Calculated properties

When AlCu2La2 (space group P4/mbm) is calculated with r2SCAN+rVV10, the G is 19 GPa and the E is 53 GPa. When a neutral Mo vacancy in Mo6AlGe (space group P-4m2) (Mo-rich) is calculated with r2SCAN, the formation energy E_f is 2.1 eV.